crystal & space group & functional & result \\
\hline
Sn2Re6Se11 & R-3c & HSE06 hybrid DFT & calculated lowest direct bandgap 1.51 eV \\
gold(I) cyanide & R3m & r2SCAN meta-GGA & V/N 19.6 Å^3/atom \\